r2SCAN+rVV10 run on TaSiSe (P4/nmm) finished: absorption of a small sphere in water (400 to 700 nm) = 10 μm²/μm³, absorption of a small sphere in water (700 to 1350 nm) = 7.4 μm²/μm³
r2SCAN meta-GGA run on DyRhGe (No. 62) finished: absorption of a small sphere in water (400 to 700 nm) = 15 μm²/μm³, absorption of a small sphere in water (700 to 1350 nm) = 6.7 μm²/μm³
r2SCAN meta-GGA run on SrY2Ag (P4mm) finished: absorption of a small sphere in water (400 to 700 nm) = 26 μm²/μm³, absorption of a small sphere in water (700 to 1350 nm) = 6.8 μm²/μm³
r2SCAN meta-GGA run on CrNiRh₆ (No. 123) finished: absorption of a small sphere in water (400 to 700 nm) = 8.1 μm²/μm³, absorption of a small sphere in water (700 to 1350 nm) = 2.0 μm²/μm³